Calculated properties

| compound | system | functional | remark | min. Cl-Cu bond length (to surface) [Å] | d_max(Cl–Cu) to the surface [Å] | height along the surface normal, measured from the adsorbate-free slab's topmost heavy atom [Å] |
|---|---|---|---|---|---|---|
| bare Cu(111) slab | Cl atom (bonded to 3 Cu of the surface) of the adsorbed product of the step WCl5 → WCl4* + Cl*, coverage 1.14 per nm² | r2SCAN+rVV10 | may be in another magnetic state; the product may have lower forms | 2.33 | 2.39 | 1.9 |